Relaxed structures from a DFT study of the etch step HF(g) → F (on 1 Zr) + H (on 1 O) (HF splitting its H-F bond, starting over Zr and O) on hydroxylated monoclinic ZrO2(001), with 7.5 bridging OH per nm²

They can include metastable forms, forms that only their symmetry keeps from distorting, and reference structures, such as a clean host or a free molecule. Many lattices were held, and may come from another functional. Learned potentials proposed many of the starting structures, and made any amorphous part.

A slab (1 F, 17 H, 72 O and 32 Zr atoms), relaxed in r2SCAN+rVV10 with the first 36 atoms held:
122
Lattice="10.2553 0 0 0 10.4642 0 0 0 27.5" pbc="T T F"
H 3.344 1.965 6.001
H 8.471 1.965 6.001
H 3.344 7.197 6
H 8.47 7.197 6.002
O 3.894 1.322 6.456
O 9.021 1.323 6.457
O 3.893 6.554 6.456
O 9.021 6.554 6.457
H 0.603 0.282 6.557
H 5.73 0.278 6.562
H 0.602 5.511 6.561
H 5.73 5.51 6.561
O 4.349 3.903 6.783
O 9.478 3.904 6.783
O 4.349 9.136 6.783
O 9.477 9.136 6.783
O 1.222 0.825 7.076
O 6.349 0.824 7.077
O 1.222 6.057 7.077
O 6.349 6.056 7.077
Zr 3.026 5.014 7.702
Zr 8.153 5.014 7.702
Zr 3.026 10.246 7.702
Zr 8.154 10.246 7.702
Zr 5.121 2.435 7.93
Zr 10.249 2.435 7.93
Zr 5.122 7.667 7.93
Zr 10.249 7.667 7.93
O 1.74 3.493 8.247
O 6.868 3.492 8.246
O 1.74 8.725 8.247
O 6.868 8.724 8.246
O 3.649 1.244 9.036
O 8.777 1.244 9.037
O 3.649 6.476 9.036
O 8.777 6.476 9.037
O 4.07 3.926 9.34
O 9.198 3.926 9.339
O 4.069 9.156 9.338
O 9.199 9.156 9.337
O 0.866 1.636 9.834
O 5.989 1.644 9.843
O 0.864 6.868 9.84
O 5.987 6.875 9.847
Zr 2.5 2.801 10.24
Zr 7.628 2.802 10.242
Zr 2.5 8.031 10.24
Zr 7.629 8.032 10.24
Zr 4.764 0.223 10.673
Zr 9.892 0.225 10.672
Zr 4.763 5.457 10.681
Zr 9.888 5.457 10.677
O 1.31 4.278 11.004
O 6.445 4.288 10.993
O 1.312 9.507 11
O 6.449 9.518 10.989
O 3.193 1.338 11.623
O 8.32 1.336 11.628
O 3.189 6.574 11.637
O 8.318 6.57 11.632
O 3.658 3.882 11.925
O 8.79 3.881 11.925
O 3.663 9.116 11.923
O 8.796 9.108 11.925
O 0.418 0.945 12.544
O 5.534 0.925 12.561
O 0.413 6.176 12.56
O 5.529 6.158 12.576
Zr 2.094 4.997 12.88
Zr 7.229 4.994 12.882
Zr 2.1 10.235 12.873
Zr 7.227 10.227 12.874
Zr 4.357 2.423 13.309
Zr 9.477 2.417 13.316
Zr 4.35 7.663 13.318
Zr 9.477 7.655 13.319
O 6.017 3.549 13.675
O 0.868 3.583 13.708
O 0.874 8.805 13.712
O 6.009 8.79 13.682
O 2.777 1.303 14.213
O 7.889 1.297 14.22
O 2.762 6.533 14.249
O 7.912 6.528 14.23
O 3.228 3.98 14.511
O 8.346 3.981 14.517
O 3.213 9.227 14.509
O 8.344 9.212 14.506
O 10.221 1.72 15.269
O 5.074 1.777 15.327
O 5.068 7.025 15.321
O 10.239 6.974 15.349
Zr 1.709 2.788 15.612
Zr 6.845 2.791 15.618
Zr 6.847 8.029 15.617
Zr 1.715 8.059 15.612
Zr 3.833 5.449 15.836
Zr 3.793 0.249 15.87
Zr 8.933 0.224 15.858
Zr 8.929 5.448 15.882
O 5.666 4.49 16.347
O 0.506 9.661 16.436
O 5.631 9.668 16.422
O 0.4 4.276 16.457
O 2.39 1.29 16.768
O 7.619 1.34 16.79
H 6.276 5.066 16.85
O 7.58 6.559 16.786
O 2.564 6.618 16.854
H 6.242 10.218 16.947
H 1.128 10.272 16.886
O 2.975 3.905 17.022
O 8.018 3.918 17.111
O 8.079 9.134 17.085
O 2.956 9.155 17.089
H 0.766 4.68 17.28
H 3.518 8.495 17.505
H 8.578 3.272 17.553
H 8.601 8.497 17.582
H 1.831 6.149 17.83
H 2.794 3.91 17.967
F 1.18 5.674 18.509

A slab (1 F, 17 H, 72 O and 32 Zr atoms), relaxed in r2SCAN+rVV10 with the first 36 atoms held:
122
Lattice="10.2553 0 0 0 10.4642 0 0 0 27.5" pbc="T T F"
H 3.344 1.965 6.001
H 8.471 1.965 6.001
H 3.344 7.197 6
H 8.47 7.197 6.002
O 3.894 1.322 6.456
O 9.021 1.323 6.457
O 3.893 6.554 6.456
O 9.021 6.554 6.457
H 0.603 0.282 6.557
H 5.73 0.278 6.562
H 0.602 5.511 6.561
H 5.73 5.51 6.561
O 4.349 3.903 6.783
O 9.478 3.904 6.783
O 4.349 9.136 6.783
O 9.477 9.136 6.783
O 1.222 0.825 7.076
O 6.349 0.824 7.077
O 1.222 6.057 7.077
O 6.349 6.056 7.077
Zr 3.026 5.014 7.702
Zr 8.153 5.014 7.702
Zr 3.026 10.246 7.702
Zr 8.154 10.246 7.702
Zr 5.121 2.435 7.93
Zr 10.249 2.435 7.93
Zr 5.122 7.667 7.93
Zr 10.249 7.667 7.93
O 1.74 3.493 8.247
O 6.868 3.492 8.246
O 1.74 8.725 8.247
O 6.868 8.724 8.246
O 3.649 1.244 9.036
O 8.777 1.244 9.037
O 3.649 6.476 9.036
O 8.777 6.476 9.037
O 4.07 3.928 9.343
O 9.199 3.925 9.337
O 4.071 9.157 9.337
O 9.2 9.157 9.334
O 0.86 1.645 9.846
O 5.989 1.642 9.843
O 0.861 6.874 9.845
O 5.985 6.874 9.852
Zr 2.5 2.8 10.243
Zr 7.628 2.802 10.239
Zr 2.501 8.031 10.239
Zr 7.63 8.03 10.238
Zr 4.764 0.224 10.674
Zr 9.891 0.222 10.673
Zr 4.758 5.458 10.684
Zr 9.897 5.451 10.677
O 1.324 4.285 10.998
O 6.442 4.29 10.994
O 1.324 9.523 10.985
O 6.443 9.514 10.993
O 3.189 1.336 11.632
O 8.317 1.337 11.625
O 3.187 6.572 11.633
O 8.321 6.566 11.629
O 3.664 3.878 11.935
O 8.791 3.877 11.917
O 3.668 9.106 11.921
O 8.788 9.109 11.91
O 0.399 0.922 12.567
O 5.53 0.923 12.563
O 0.411 6.149 12.568
O 5.52 6.158 12.594
Zr 2.111 4.994 12.891
Zr 7.215 4.989 12.877
Zr 2.096 10.23 12.874
Zr 7.229 10.23 12.869
Zr 4.343 2.413 13.324
Zr 9.484 2.431 13.307
Zr 9.472 7.643 13.299
Zr 4.346 7.676 13.321
O 0.9 3.543 13.681
O 6.008 3.54 13.68
O 0.884 8.773 13.661
O 6.014 8.785 13.698
O 2.765 1.294 14.232
O 7.908 1.297 14.216
O 2.81 6.527 14.238
O 7.874 6.529 14.219
O 3.223 3.985 14.544
O 8.342 3.979 14.496
O 3.21 9.221 14.491
O 8.363 9.226 14.49
O 5.085 1.733 15.313
O 10.213 1.775 15.328
O 10.17 7.007 15.289
O 5.057 7.07 15.457
Zr 1.724 2.778 15.627
Zr 6.846 2.776 15.599
Zr 1.69 8.005 15.588
Zr 6.907 8.046 15.609
Zr 3.82 0.196 15.866
Zr 8.95 0.237 15.853
Zr 3.754 5.45 15.941
Zr 8.919 5.45 15.858
O 0.485 4.424 16.399
O 5.61 4.381 16.39
O 0.521 9.672 16.407
O 5.668 9.672 16.441
O 2.258 6.467 16.738
O 2.489 1.301 16.797
O 7.609 1.326 16.785
H 1.103 5.075 16.807
O 7.637 6.597 16.792
H 1.154 10.246 16.882
H 6.283 10.261 16.92
H 6.16 4.864 17.03
H 4.972 7.127 16.997
O 2.979 9.049 17.034
O 2.924 3.882 17.129
O 8.046 3.906 17.083
O 8.12 9.148 17.078
H 8.643 8.491 17.546
H 3.485 3.232 17.564
H 8.572 3.267 17.573
H 3.359 8.486 17.715
F 4.737 6.692 17.852

A slab (1 F, 17 H, 72 O and 32 Zr atoms), relaxed in r2SCAN+rVV10 with the first 36 atoms held:
122
Lattice="10.2553 0 0 0 10.4642 0 0 0 27.5" pbc="T T F"
H 3.344 1.965 6.001
H 8.471 1.965 6.001
H 3.344 7.197 6
H 8.47 7.197 6.002
O 3.894 1.322 6.456
O 9.021 1.323 6.457
O 3.893 6.554 6.456
O 9.021 6.554 6.457
H 0.603 0.282 6.557
H 5.73 0.278 6.562
H 0.602 5.511 6.561
H 5.73 5.51 6.561
O 4.349 3.903 6.783
O 9.478 3.904 6.783
O 4.349 9.136 6.783
O 9.477 9.136 6.783
O 1.222 0.825 7.076
O 6.349 0.824 7.077
O 1.222 6.057 7.077
O 6.349 6.056 7.077
Zr 3.026 5.014 7.702
Zr 8.153 5.014 7.702
Zr 3.026 10.246 7.702
Zr 8.154 10.246 7.702
Zr 5.121 2.435 7.93
Zr 10.249 2.435 7.93
Zr 5.122 7.667 7.93
Zr 10.249 7.667 7.93
O 1.74 3.493 8.247
O 6.868 3.492 8.246
O 1.74 8.725 8.247
O 6.868 8.724 8.246
O 3.649 1.244 9.036
O 8.777 1.244 9.037
O 3.649 6.476 9.036
O 8.777 6.476 9.037
O 4.067 3.926 9.344
O 9.204 3.926 9.338
O 4.071 9.155 9.332
O 9.199 9.156 9.333
O 0.861 1.641 9.839
O 5.992 1.642 9.837
O 0.867 6.869 9.845
O 5.986 6.873 9.844
Zr 2.493 2.807 10.244
Zr 7.63 2.8 10.236
Zr 2.505 8.032 10.242
Zr 7.628 8.028 10.233
Zr 4.765 0.224 10.669
Zr 9.884 0.223 10.669
Zr 4.758 5.457 10.683
Zr 9.907 5.45 10.683
O 1.326 4.285 11.019
O 6.444 4.289 10.981
O 1.312 9.511 10.987
O 6.443 9.515 10.983
O 3.187 1.341 11.626
O 8.32 1.338 11.623
O 8.326 6.566 11.628
O 3.179 6.57 11.669
O 3.665 3.888 11.94
O 8.797 3.877 11.915
O 3.663 9.108 11.906
O 8.781 9.11 11.913
O 0.415 0.936 12.543
O 5.529 0.931 12.55
O 0.416 6.16 12.583
O 5.535 6.16 12.557
Zr 2.111 10.246 12.845
Zr 2.12 4.999 12.931
Zr 7.22 4.98 12.867
Zr 7.211 10.223 12.868
Zr 4.349 2.431 13.319
Zr 9.494 2.421 13.303
Zr 4.345 7.64 13.332
Zr 9.446 7.638 13.295
O 0.915 3.539 13.686
O 6.031 3.523 13.659
O 0.844 8.823 13.685
O 5.983 8.806 13.686
O 2.775 1.303 14.222
O 7.92 1.281 14.209
O 7.874 6.514 14.215
O 2.744 6.543 14.351
O 8.355 3.965 14.487
O 3.19 9.234 14.46
O 8.328 9.197 14.5
O 3.261 3.997 14.558
O 5.105 1.712 15.3
O 10.23 1.744 15.305
O 5.089 6.988 15.263
O 10.176 7.008 15.283
Zr 1.642 8.085 15.525
Zr 6.875 2.747 15.579
Zr 1.747 2.772 15.606
Zr 6.853 8.009 15.623
Zr 3.827 0.197 15.843
Zr 8.951 0.212 15.847
Zr 8.912 5.442 15.847
Zr 3.874 5.492 16.022
O 5.66 4.357 16.319
O 0.462 4.38 16.372
O 0.553 9.7 16.435
O 5.64 9.635 16.457
O 2.472 1.248 16.787
O 7.629 1.309 16.78
H 1.066 5.001 16.833
O 7.639 6.583 16.79
H 1.186 10.338 16.839
O 2.085 6.46 16.875
H 6.147 4.813 17.028
O 3.026 8.961 16.992
H 6.264 10.191 16.959
O 2.903 3.867 17.104
O 8.05 3.891 17.076
O 8.112 9.136 17.081
H 3.709 8.391 17.371
H 8.601 3.252 17.538
H 8.602 8.47 17.572
H 3.368 3.281 17.708
F 4.444 6.234 17.795
H 2.373 6.654 17.777

A slab (1 F, 17 H, 72 O and 32 Zr atoms), relaxed in r2SCAN+rVV10 with the first 36 atoms held:
122
Lattice="10.2553 0 0 0 10.4642 0 0 0 27.5" pbc="T T F"
H 3.344 1.965 6.001
H 8.471 1.965 6.001
H 3.344 7.197 6
H 8.47 7.197 6.002
O 3.894 1.322 6.456
O 9.021 1.323 6.457
O 3.893 6.554 6.456
O 9.021 6.554 6.457
H 0.603 0.282 6.557
H 5.73 0.278 6.562
H 0.602 5.511 6.561
H 5.73 5.51 6.561
O 4.349 3.903 6.783
O 9.478 3.904 6.783
O 4.349 9.136 6.783
O 9.477 9.136 6.783
O 1.222 0.825 7.076
O 6.349 0.824 7.077
O 1.222 6.057 7.077
O 6.349 6.056 7.077
Zr 3.026 5.014 7.702
Zr 8.153 5.014 7.702
Zr 3.026 10.246 7.702
Zr 8.154 10.246 7.702
Zr 5.121 2.435 7.93
Zr 10.249 2.435 7.93
Zr 5.122 7.667 7.93
Zr 10.249 7.667 7.93
O 1.74 3.493 8.247
O 6.868 3.492 8.246
O 1.74 8.725 8.247
O 6.868 8.724 8.246
O 3.649 1.244 9.036
O 8.777 1.244 9.037
O 3.649 6.476 9.036
O 8.777 6.476 9.037
O 4.068 3.924 9.344
O 9.2 3.927 9.344
O 4.07 9.155 9.332
O 9.199 9.155 9.331
O 0.862 1.643 9.843
O 5.995 1.635 9.826
O 5.993 6.864 9.833
O 0.86 6.874 9.855
Zr 7.627 2.798 10.235
Zr 2.503 8.034 10.239
Zr 7.629 8.025 10.234
Zr 2.494 2.809 10.25
Zr 4.755 0.231 10.669
Zr 9.892 0.217 10.664
Zr 4.761 5.457 10.675
Zr 9.905 5.45 10.695
O 1.325 4.287 11.018
O 6.44 4.28 10.995
O 1.312 9.509 10.992
O 6.432 9.506 10.986
O 3.182 1.341 11.633
O 8.325 1.334 11.613
O 3.187 6.568 11.644
O 8.319 6.566 11.646
O 3.671 3.89 11.946
O 8.789 3.876 11.929
O 3.655 9.113 11.911
O 8.782 9.104 11.904
O 5.548 0.964 12.517
O 5.55 6.182 12.539
O 0.406 0.92 12.555
O 0.398 6.143 12.608
Zr 7.222 10.25 12.837
Zr 2.13 5.002 12.937
Zr 7.21 4.988 12.873
Zr 2.094 10.221 12.872
Zr 4.342 2.424 13.327
Zr 9.516 2.425 13.301
Zr 4.32 7.632 13.313
Zr 9.452 7.645 13.315
O 0.923 3.537 13.687
O 6.029 3.544 13.689
O 0.836 8.79 13.69
O 5.957 8.854 13.703
O 2.766 1.3 14.226
O 7.939 1.293 14.195
O 7.851 6.518 14.275
O 2.76 6.555 14.259
O 8.376 3.974 14.512
O 3.181 9.214 14.48
O 8.309 9.225 14.459
O 3.259 4.001 14.579
O 5.139 1.633 15.238
O 5.1 6.98 15.235
O 10.232 1.767 15.321
O 10.096 7.025 15.361
Zr 6.781 8.093 15.527
Zr 6.865 2.712 15.572
Zr 1.76 2.796 15.622
Zr 1.674 7.996 15.606
Zr 3.805 0.183 15.847
Zr 8.978 0.208 15.826
Zr 8.921 5.401 15.851
Zr 3.834 5.52 16.096
O 0.468 4.46 16.349
O 5.553 4.135 16.389
O 0.528 9.679 16.448
O 5.639 9.651 16.465
H 1.1 5.139 16.715
O 2.503 1.295 16.792
O 7.648 1.288 16.779
O 2.214 6.471 16.765
O 7.495 6.547 16.895
H 6.276 10.229 16.93
H 1.163 10.271 16.9
O 2.998 9.024 17.026
O 8.108 9.075 16.991
O 8.033 3.915 17.112
O 2.852 3.881 17.158
H 5.895 4.404 17.252
H 6.771 6.227 17.461
H 8.613 8.461 17.529
H 3.375 3.234 17.64
H 8.578 3.276 17.584
H 3.496 8.414 17.583
F 4.846 6.145 17.758
